{"compound": "amorphous InGaZnO4 (a-InGaZnO4)", "system": "O atom (of a hydroxyl; neighbours Zn at 2.10 Å (which has 5 O), In at 2.12 Å (6 O), In at 2.25 Å (6 O); H at 0.975 Å; 0.98 Å from the defect) at interstitial H (charge -1; as a hydroxyl; nearest metals Zn at 2.1 Å, Ga at 2.4 Å, In at 2.5 Å, Zn at 2.6 Å and Zn at 2.7 Å)", "method": "HSE06 ΔSCF on r²SCAN geometries", "remark": "a learned potential made the glass; metals trap two of the electrons, and in HSE06 such forms are almost never as stable as charge +1; includes a lasting rearrangement of the glass; without the cell's charged background, about 0.2 eV higher per unit of positive charge", "core-level O 1s binding-energy shift (relative to its element's mean in the defect-free film) [eV]": 1.46}